Calculated properties

With PBE linear response, mean field, we obtain for LuMnNi4 (F-43m) (transition: Curie) a Curie temperature T_C in the mean-field approximation (linear-response method) of 349 K.